Computed values

## tetragonal Hf₃Ge₂ (100) surface (space group P4/mbm, tetragonal), 7.1 Å film
GGA-PBEsol results
average nearest-neighbor distance ⟨dNN⟩: 2.681 Å
distance between the top and bottom atomic planes of the slab: 5.649 Å
separation of the closest pair of atoms: 2.598 Å

## monoclinic WP₂ (110) surface, 5.8 Å film
GGA-PBEsol results
average nearest-neighbor distance ⟨dNN⟩: 2.365 Å
distance between the top and bottom atomic planes of the slab: 4.841 Å
separation of the closest pair of atoms: 2.247 Å

## orthorhombic NbPt₂ (010) surface (space group Immm, orthorhombic), 4.0 Å film
GGA-PBE results
average nearest-neighbor distance ⟨dNN⟩: 2.656 Å
distance between the top and bottom atomic planes of the slab: 2.801 Å
separation of the closest pair of atoms: 2.656 Å

## orthorhombic Cu₂GeSe₃ (100) surface, 6.0 Å film
GGA-PBEsol results
average nearest-neighbor distance ⟨dNN⟩: 2.345 Å
distance between the top and bottom atomic planes of the slab: 4.483 Å
separation of the closest pair of atoms: 2.319 Å

## Ni4GeSi (space group Pmn21), (100) surface, 5.6 Å film
GGA-PBEsol results
average nearest-neighbor distance ⟨dNN⟩: 2.313 Å
distance between the top and bottom atomic planes of the slab: 4.112 Å
separation of the closest pair of atoms: 2.244 Å

## alpha-Ta2C (space group P-3m1), (10-10) surface, 8.0 Å film
GGA-PBEsol results
average nearest-neighbor distance ⟨dNN⟩: 2.137 Å
distance between the top and bottom atomic planes of the slab: 6.701 Å
separation of the closest pair of atoms: 2.091 Å

## trigonal MgSn₂Br₆ (101̄0) surface (space group P3̄1m, trigonal), 6.1 Å film
DFT-LDA results
average nearest-neighbor distance ⟨dNN⟩: 2.666 Å
distance between the top and bottom atomic planes of the slab: 3.974 Å
separation of the closest pair of atoms: 2.605 Å

## orthorhombic MgZn₃O₄ (010) surface (space group Amm2, orthorhombic), 7.7 Å film
DFT-LDA results
remark: doubtful: the cell's symmetry or starting geometry may have kept it from a lower structure
average nearest-neighbor distance ⟨dNN⟩: 1.870 Å
distance between the top and bottom atomic planes of the slab: 6.798 Å
separation of the closest pair of atoms: 1.827 Å

## orthorhombic BiSbO₄ (010) surface (space group Cmmm, orthorhombic), 3.7 Å film
GGA-PBE results
average nearest-neighbor distance ⟨dNN⟩: 2.107 Å
distance between the top and bottom atomic planes of the slab: 2.564 Å
separation of the closest pair of atoms: 2.068 Å

## tetragonal CsTlClI (110) surface (space group P4mm, tetragonal), 13.7 Å film
GGA-PBEsol results
average nearest-neighbor distance ⟨dNN⟩: 3.115 Å
distance between the top and bottom atomic planes of the slab: 10.19 Å
separation of the closest pair of atoms: 2.840 Å

## In2AlP3 (space group P-3m1), (10-10) surface, 13.2 Å film
GGA-PBE results
average nearest-neighbor distance ⟨dNN⟩: 2.543 Å
distance between the top and bottom atomic planes of the slab: 13.55 Å
separation of the closest pair of atoms: 2.338 Å

## Mg3SSe2 (space group P-3m1), (10-10) surface, 13.1 Å film
r²SCAN results
average nearest-neighbor distance ⟨dNN⟩: 2.534 Å
distance between the top and bottom atomic planes of the slab: 12.51 Å
separation of the closest pair of atoms: 2.337 Å